DFT results

HSE06 predicts that O-site vacancy in 5:1 In:Si amorphous oxide (cation atomic ratio) (site average, E_F at the conduction-band edge, referenced to ½O₂) (remark: a learned potential made the glass; not checked against measurements; some of its traps are shallow in r2SCAN, and may ionise in a larger cell) has a formation energy in charge state 0 of 3.76 eV. HSE06 predicts that H interstitial in the interfacial region of amorphous SiO₂ on the (2̄01) surface of β-Ga₂O₃ (1.6 Å into the amorphous SiO2 from interface 2, bonded to 1 O at charge +1, bonded to 1 Ga at charge -1, Fermi level at the VBM of β-Ga2O3, against H2 molecules) (remark: one site in one model; not converged with the cell's size; its depth differs with its charge; not checked against measurements) has a defect formation energy in charge state +1 of -3.70 eV. rev-vdW-DF2 gives Ni(CO)₂ adsorbate on NiAl(100), Al-terminated (remark: this method missed its lab check) an E_form using solid Ni and CH₄, H₂O and H₂ gases as references of 1.68 eV. HISS gives interstitial H near the interface of Al2O3 on 4H-SiC(0001) (4.6 Å into the amorphous Al2O3 from interface 2, the C face, (000-1), of 4H-SiC against Al2O3, bonded to 1 O at charge +1, bonded to 1 O at charge -1, Fermi level at the VBM of 4H-SiC, against H2 molecules) (remark: one site in one model; not converged with the cell's size; not checked against measurements) a defect formation energy in charge state +1 of -0.96 eV. HSE06 predicts that a Si vacancy near the interface of nitrided SiO₂ on the polar faces of 4H-SiC (1.3 Å into the 4H-SiC from interface 2, the C face, (000-1), of 4H-SiC against nitrided SiO2, at a site bonded to 2 C + 2 N, Fermi level at the VBM of 4H-SiC, against Si) (remark: one site in one model; the defect moves or rebonds away from this site; includes a wider rearrangement of the stack; not converged with the cell's size; not checked against measurements) has a defect formation energy in charge state +2 of 1.52 eV and a defect formation energy in charge state +1 of 3.17 eV. optB88-vdW//rev-vdW-DF2 predicts that SiH₃SiHSiH₃* on Si-terminated C54-TiSi₂(111) with 1.7 preadsorbed C₆H₆* per nm² (slab cell with a surface area of 1.82 nm²) (remark: the same calculation in rev-vdW-DF2 missed its lab check on clean surfaces; an adsorbate has partly split) has a ΔE_form (ref. SiH₄(g) and H₂(g)) of -0.70 eV. HISS predicts that interstitial O near the HfSiO₄/Si(001) interface (0.5 Å into the Si from interface 2, the lower (001) face of Si against HfSiO4, bonded to 3 Si at charge +2, bonded to 2 Si at charge -2, Fermi level at the VBM of Si, against O2 molecules) (remark: one site in one model; not converged with the cell's size; its depth differs with its charge; not checked against measurements) has a defect formation energy in charge state +2 of -2.01 eV and a defect formation energy in charge state +1 of -1.71 eV. optB88-vdW//rev-vdW-DF2 predicts that CH₃C(CH)C(CH)CH₃ on Al/Ru-terminated RuAl(110) (remark: the same calculation in rev-vdW-DF2 missed its lab check) has a ΔE_form (ref. CH₄(g) and H₂(g)) of 4.68 eV. r2SCAN predicts that interstitial O near the interface of SiO2 on Si(111) (0.6 Å into the Si from interface 1, bonded to 2 Si at charge 0, bonded to 2 Si at charge -2, Fermi level at the VBM of Si, against O2 molecules) (remark: one site in one model; not checked against measurements) has a defect formation energy in charge state 0 of -3.92 eV. HSE06 predicts that C_Si close to the Si₄O₅N₂–Si(001) interface (1.5 Å into the amorphous Si4O5N2 from interface 2, at a site bonded to 1 N + 3 O, Fermi level at the VBM of Si, against graphite and Si) (remark: one site in one model; not checked against measurements) has a defect formation energy in charge state 0 of 6.43 eV. HSE06 predicts that a Ge vacancy near the interface of pseudomorphic Ge on Si(001) (8.0 Å into the Ge from interface 1, at a site bonded to 4 Ge, Fermi level at the VBM of Ge, against Ge) (remark: one site in one model; not checked against measurements) has a defect formation energy in charge state 0 of 1.68 eV, a defect formation energy in charge state -1 of 1.76 eV and a defect formation energy in charge state -2 of 2.03 eV. HSE06 (relaxed in HSE06) predicts that (N₂)_i in a-GaZnO (Ga:Zn = 1:2) (relative to N₂ gas with E_F at the conduction band minimum, for a void-adjacent site whose q = 0 configuration is N₂ bound end-on to Zn at 2.33 Å, distal N not metal-bound) (remark: a learned potential made the glass; not checked against measurements; without dispersion; one site in one model) has a formation energy in charge state 0 of 0.52 eV.